## scandium tin nitride (Sc₃SnN₂) (space group P6₃/mmc, hexagonal)
HISS results
computed band gap: 0.00 eV